Calculated properties

Compound  Symmetry  System  measured  Theory  Theoretical electronic band gap [eV]
Ba3B6Sn2O16  P-1  -  -  HSE  4.7
AsI3  P-31m, no. 162  2D slab, number of layers: 4  bulk AsI3 (R-3): band gap = 2.31 eV (90 K, indirect, optical absorption)  HSE06+D3(BJ)  2.6
tetragonal HfO2(100) surface  -  slab thickness = 9.0 Å  bulk HfO2 (phase not stated): band gap = 5.8 eV (approximate)  PBE0@PBE  5.5
GeSiS2O2  C2, no. 5  -  -  GW (G₀W₀@PBE)  4.9